| Compound | Case | Theory | Remark | Result |
|---|---|---|---|---|
| 4H-SiC:V (P63mc, [V] = 3.0×10²¹ cm⁻³, 6.25% of Si sites) | periodic array of neutral dopants, site beside 4 C (quasi-cubic), at the undoped r2SCAN lattice, no spin-orbit coupling | r2SCAN | not checked against measurements | net magnetisation per impurity atom 1 μ_B; V local moment 0.97 μ_B; spin moment on the atoms adjacent to V -0.11 μ_B |
| Zn2SnO4 (P4122) with Ce on 6.25% of the Zn sites (1.5×10²¹ cm⁻³) | periodic array of neutral dopants, site beside 4 O, at the undoped r2SCAN lattice, site symmetry 2, no spin-orbit coupling | HSE06 on r2SCAN geometries | not checked against measurements; unreliable, as the coarse k-mesh may polarize the carriers falsely | net magnetisation per impurity atom 1.1 μ_B; Ce local moment 0.93 μ_B; spin moment on the atoms adjacent to Ce -0.02 μ_B |
| R3m InGaZnO4 with 11.1% of the Zn atoms replaced by V (1.4×10²¹ cm⁻³) | separate Ga and Zn layers, neutral dopants (periodic supercell), pristine r2SCAN lattice, site symmetry C_s | r2SCAN | not checked against measurements | net magnetisation per impurity atom 2.01 μ_B |
| β polymorph of Ga2O3 (C2/m) with 9.5×10²⁰ tantalum atoms per cm³ in place of 2.5% of its gallium atoms | neutral dopant in a periodic supercell, site coordinated by 6 O, undoped r2SCAN lattice parameters, C_s site symmetry, without SOC | TASK on r2SCAN geometries | not checked against measurements | net magnetisation per impurity atom 1.01 μ_B; Ta local moment 0.78 μ_B; spin moment on the atoms adjacent to Ta -0.06 μ_B |
| Nb-doped rutile GeO2 (P42/mnm) with 4.17% of the Ge sites substituted (1.5×10²¹ cm⁻³) | without spin-orbit coupling, periodic arrangement of neutral dopant atoms, undoped bulk r2SCAN cell dimensions | LAK on r2SCAN geometries | not checked against measurements | net magnetisation per impurity atom 1 μ_B; Nb local moment 0.78 μ_B; spin moment on the atoms adjacent to Nb -0.05 μ_B |
| Zn2SnO4 (P4122) doped with W on 6.25% of the Sn sites (7.7×10²⁰ cm⁻³) | without spin-orbit coupling, periodic arrangement of neutral dopant atoms, undoped bulk r2SCAN cell dimensions | LAK on r2SCAN geometries | not checked against measurements; dopant states pin the Fermi level, so the carrier count is an estimate | net magnetisation per impurity atom 1.1 μ_B; W local moment 0.87 μ_B; spin moment on the atoms adjacent to W 0.03 μ_B |
| α-Ga2O3:W (R-3c) with W_Ga on 3.12% of Ga sites, 1.3×10²¹ cm⁻³ | periodic neutral doping, host r2SCAN lattice, site symmetry 3, without spin-orbit coupling | HSE06 on r2SCAN geometries | not checked against measurements | net magnetisation per impurity atom 3 μ_B; W local moment 2.31 μ_B; spin moment on the atoms adjacent to W 0.10 μ_B |
| Si3Ge (P-4m2) with N on 0.694% of the Si sites (2.5×10²⁰ cm⁻³) | ordered alloy, periodic array of neutral dopants, site beside 4 Si, at the undoped r2SCAN lattice, site symmetry m, no spin-orbit coupling | LAK on r2SCAN geometries | not checked against measurements | net magnetisation per impurity atom 1 μ_B; N local moment 0.06 μ_B; spin moment on the atoms adjacent to N 0.26 μ_B |
| Ce-substituted α-Ga2O3 (R-3c, 1.56% Ce on the Ga site, 6.5×10²⁰ cm⁻³) | without spin-orbit coupling, periodic arrangement of neutral dopant atoms, undoped bulk r2SCAN cell dimensions | TASK on r2SCAN geometries | not checked against measurements; dopant states pin the Fermi level, so the carrier count is an estimate | net magnetisation per impurity atom 0.92 μ_B; Ce local moment 0.86 μ_B; spin moment on the atoms adjacent to Ce -0.04 μ_B |
| V-doped Si3Ge (P-4m2, 2.08% of Si sites substituted, 7.5×10²⁰ cm⁻³) | long-range-ordered alloy, q = 0 dopant with periodic images, nearest neighbors 2 Si and 2 Ge, r2SCAN lattice of the undoped host, site point group mm2, no SOC | LAK on r2SCAN geometries | not checked against measurements; another form is close in energy, and other methods may prefer it | net magnetisation per impurity atom 1 μ_B; V local moment 1.29 μ_B; spin moment on the atoms adjacent to V -0.19 μ_B |
| SiGe (F-43m) with Mn replacing 3.12% of the Ge atoms (7.3×10²⁰ cm⁻³) | ordered-alloy model without spin-orbit coupling, periodic arrangement of neutral dopant atoms, undoped bulk r2SCAN cell dimensions | r2SCAN | not checked against measurements; its carriers are neither clearly free nor bound | net magnetisation per impurity atom 3 μ_B; Mn local moment 3.51 μ_B; spin moment on the atoms adjacent to Mn -0.30 μ_B |
| 2H-WS2 (P63/mmc) with Sb on 6.25% of the S sites (2.3×10²¹ cm⁻³) | bulk layered crystal, periodic array of neutral dopants, at the undoped r2SCAN+rVV10 lattice, no spin-orbit coupling | LAK on r2SCAN+rVV10 geometries | not checked against measurements; its carriers are neither clearly free nor bound | net magnetisation per impurity atom 0.69 μ_B; Sb local moment 0.15 μ_B; spin moment on the atoms adjacent to Sb 0.18 μ_B |
| diamond (Fd-3m) with Ga on 1.56% of the C sites (2.8×10²¹ cm⁻³) | periodic array of neutral dopants, at the undoped r2SCAN lattice, no spin-orbit coupling | HSE06 on r2SCAN geometries | not checked against measurements; unreliable, as the coarse k-mesh may polarize the carriers falsely; its carriers are neither clearly free nor bound | net magnetisation per impurity atom 0.78 μ_B; Ga local moment 0.12 μ_B; spin moment on the atoms adjacent to Ga 0.24 μ_B |
| 4H-SiC (P63mc) with In on 1.56% of the Si sites (7.6×10²⁰ cm⁻³) | periodic array of neutral dopants, site beside 4 C (hexagonal), at the undoped r2SCAN lattice, site symmetry 3m, no spin-orbit coupling | r2SCAN | not checked against measurements; another form is close in energy, and other methods may prefer it; its carriers are neither clearly free nor bound | net magnetisation per impurity atom 0.23 μ_B; In local moment 0.01 μ_B; spin moment on the atoms adjacent to In 0.06 μ_B |
| MgZnO2 (Pmc21) with Sb on 12.5% of the Zn sites (2.6×10²¹ cm⁻³) | ordered alloy, periodic array of neutral dopants, at the undoped r2SCAN lattice, site symmetry m, no spin-orbit coupling | LAK on r2SCAN geometries | not checked against measurements; the host is distorted throughout the cell; another form is close in energy, and other methods may prefer it | net magnetisation per impurity atom 1 μ_B; Sb local moment 0.37 μ_B; spin moment on the atoms adjacent to Sb 0.23 μ_B |
| 3C-SiC (F-43m) at a substitutional V doping level of 7.6×10²⁰/cm³ (1.56% of Si sites) | ordered neutral dopants, r2SCAN lattice parameters of the pristine host, site symmetry -42m, spin-orbit coupling neglected | r2SCAN | not checked against measurements; another form is close in energy, and other methods may prefer it | net magnetisation per impurity atom 1 μ_B; V local moment 0.96 μ_B; spin moment on the atoms adjacent to V -0.08 μ_B |
| bulk AlP (F-43m) in which C substitutes for 6.25% of the Al (N_C = 1.5×10²¹ cm⁻³) | without spin-orbit coupling, periodic arrangement of neutral dopant atoms, undoped bulk r2SCAN cell dimensions | HSE06 on r2SCAN geometries | not checked against measurements | net magnetisation per impurity atom 0.99 μ_B; C local moment 0.12 μ_B; spin moment on the atoms adjacent to C 0.17 μ_B |
| AlAs (F-43m) with O on 3.12% of the As sites (6.8×10²⁰ cm⁻³) | periodic array of neutral dopants, at the undoped r2SCAN lattice, site symmetry 3m, no spin-orbit coupling | r2SCAN | not checked against measurements | net magnetisation per impurity atom 1 μ_B; O local moment 0.05 μ_B; spin moment on the atoms adjacent to O 0.17 μ_B |
| Tl-substituted 4H-SiC (P63mc, dopant concentration 7.6×10²⁰ cm⁻³, 1.56% of Si positions) | charge-neutral periodic doping, hexagonal site bonded to 4 carbon atoms, cell fixed to the undoped r2SCAN lattice, dopant site symmetry 3m, no spin-orbit interaction | TASK on r2SCAN geometries | not checked against measurements; another form is close in energy, and other methods may prefer it; its carriers are neither clearly free nor bound | net magnetisation per impurity atom 0.87 μ_B; Tl local moment 0.06 μ_B; spin moment on the atoms adjacent to Tl 0.25 μ_B |